r2SCAN predicts that an O atom (bonded to 1 In, 1 Ga and 2 Zn; 3.00 Å from the defect) at an O vacancy holding one H (charge +1; as H on metal; the missing O was bonded to 1 In and 3 Zn; nearest metals Zn at 1.7 Å, Zn at 1.9 Å, In at 2.2 Å, Zn at 2.5 Å and Ga at 3.6 Å) in amorphous mixed oxide of indium, gallium and zinc in the atomic proportions 1:1:4 (remark: such values missed their lab check; a learned potential made the glass) has a ¹⁷O C_Q of 2.73 MHz and an asymmetry η_Q of the quadrupole coupling tensor of 0.79. LAK on r2SCAN geometries predicts that an O atom (bonded to 1 Ga and 2 Zn; 3.22 Å from the defect) at an O vacancy holding two H (charge 0; as two H on metals; the missing O was bonded to 1 Ga and 3 Zn; nearest metals Ga at 1.8 Å, Zn at 2.0 Å, Zn at 2.2 Å, Zn at 2.2 Å and Ga at 3.0 Å) in amorphous mixed oxide of indium, gallium and zinc in the atomic proportions 1:3:2 (remark: such values missed their lab check; a learned potential made the glass) has a ¹⁷O C_Q of 4.41 MHz. r2SCAN gives an O atom (bonded to 1 Ga and 2 Zn; 2.43 Å from the defect) at an O vacancy holding one H (charge -1; as H on metal; the missing O was bonded to 1 In, 2 Ga and 1 Zn; nearest metals Ga at 1.6 Å, In at 1.8 Å, Ga at 2.1 Å, Zn at 2.6 Å and Zn at 3.6 Å) in amorphous mixed oxide of indium, gallium and zinc in the atomic proportions 1:2:1 (remark: such values missed their lab check; a learned potential made the glass; metals trap two of the electrons, and in HSE06 such forms are almost never as stable as charge +1) a ¹⁷O C_Q of 4.32 MHz and an asymmetry η_Q of the quadrupole coupling tensor of 0.03. HSE06 on r2SCAN geometries predicts that an O atom (neighbours Ga at 1.87 Å (which has 4 O), Ga at 1.89 Å (4 O), Ga at 2.04 Å (4 O); 2.21 Å from the defect) at an O vacancy holding two H (charge 0; as two H on metals; the missing O was bonded to 2 In and 2 Ga; nearest metals Ga at 1.8 Å, In at 2.1 Å, Ga at 2.4 Å, In at 2.5 Å and In at 3.6 Å) in amorphous InGaZnO4 (cooled at 270 K/ps) (remark: such values missed their lab check; a learned potential made the glass) has a ¹⁷O C_Q of 5.83 MHz and an asymmetry η_Q of the quadrupole coupling tensor of 0.40. HSE06 on r2SCAN geometries gives an O atom (bonded to 1 In and 2 Ga; to 1 In and 3 Ga without the defect; 2.75 Å from the defect) at an O vacancy holding one H (charge -1; as H on metal; the missing O was bonded to 3 In and 1 Ga; nearest metals In at 2.0 Å, Ga at 2.1 Å, In at 2.2 Å, In at 2.4 Å and Ga at 3.2 Å) in amorphous In-Ga oxide (In:Ga = 1:1) (remark: such values missed their lab check; a learned potential made the glass; it may ionize in a larger cell; metals trap two of the electrons, and in HSE06 such forms are almost never as stable as charge +1) a ¹⁷O C_Q of 3.41 MHz. LAK on r2SCAN geometries predicts that an O atom (bonded to 1 In and 2 Ga; 3.51 Å from the defect) at interstitial H (charge -1; as a hydroxyl; nearest metals Ga at 2.5 Å, In at 2.6 Å, Ga at 2.7 Å, Ga at 3.0 Å and Ga at 3.1 Å) in a-InGaO (In:Ga = 1:5) (remark: such values missed their lab check; a learned potential made the glass; metals trap two of the electrons, and in HSE06 such forms are almost never as stable as charge +1) has a ¹⁷O C_Q of 4.36 MHz. HSE06 on r2SCAN geometries predicts that an O atom (bonded to 2 Ga and 1 Zn; 3.09 Å from the defect) at an O vacancy (charge 0; the missing O was bonded to 1 In and 2 Ga; nearest metals Ga at 1.4 Å, Ga at 1.7 Å, In at 2.3 Å, Ga at 3.5 Å and Zn at 3.6 Å) in amorphous mixed oxide of indium, gallium and zinc in the atomic proportions 2:3:1 (remark: such values missed their lab check; a learned potential made the glass) has a ¹⁷O C_Q of 6.65 MHz. r2SCAN predicts that an O atom (bonded to 1 In and 2 Zn; 3.73 Å from the defect) at an O vacancy (charge +2; the missing O was bonded to 1 In and 2 Zn; nearest metals In at 2.4 Å, Zn at 2.4 Å, Zn at 2.7 Å, In at 3.6 Å and In at 3.7 Å) in a-InZnO (In:Zn = 5:1) (remark: such values missed their lab check; a learned potential made the glass) has a ¹⁷O C_Q of 5.11 MHz and an asymmetry η_Q of the quadrupole coupling tensor of 0.19. r2SCAN predicts that an O atom (neighbours Ga at 1.86 Å (which has 4 O), Ga at 1.95 Å (5 O), Ga at 1.99 Å (3 O); 2.07 Å from the defect) at an O vacancy holding two H (charge 0; as two H on metals; the missing O was bonded to 3 Ga; nearest metals Ga at 1.6 Å, Ga at 2.2 Å, Ga at 3.1 Å, Zn at 3.2 Å and Ga at 3.3 Å) in amorphous Ga-Zn oxide (Ga:Zn = 2:1) (remark: such values missed their lab check; a learned potential made the glass) has a ¹⁷O C_Q of 6.18 MHz and an asymmetry η_Q of the quadrupole coupling tensor of 0.35. r2SCAN predicts that an O atom (bonded to 3 In and 1 Zn; 3.34 Å from the defect) at an O vacancy holding one H (charge +1; as H on metal; the missing O was bonded to 3 In and 1 Ga; nearest metals In at 2.2 Å, In at 2.3 Å, Zn at 2.8 Å, In at 2.8 Å and Ga at 3.3 Å) in amorphous mixed oxide of indium, gallium and zinc in the atomic proportions 4:1:1 (remark: such values missed their lab check; a learned potential made the glass; the sign means little, as η is near 1) has a ¹⁷O C_Q of 1.83 MHz and an asymmetry η_Q of the quadrupole coupling tensor of 0.99. r2SCAN predicts that an O atom (bonded to 2 Ga and 2 Zn; to 2 Ga and 1 Zn without the defect; 3.54 Å from the defect) at interstitial H (charge -1; as a hydroxyl; nearest metals In at 2.5 Å, Zn at 2.5 Å, In at 2.9 Å, Zn at 3.0 Å and In at 3.2 Å) in amorphous mixed oxide of indium, gallium and zinc in the atomic proportions 2:2:1 (remark: such values missed their lab check; a learned potential made the glass; metals trap two of the electrons, and in HSE06 such forms are almost never as stable as charge +1; includes a lasting rearrangement of the glass; the sign means little, as η is near 1) has a ¹⁷O C_Q of 1.75 MHz and an asymmetry η_Q of the quadrupole coupling tensor of 0.99. HSE06 on r2SCAN geometries gives an O atom (bonded to 1 In and 3 Zn at 1.91 to 2.12 Å) in amorphous mixed oxide of indium, gallium and zinc in the atomic proportions 5:1:3 (defect-free, quenched sample 1) (remark: such values missed their lab check; a learned potential made the glass) a ¹⁷O C_Q of 2.19 MHz.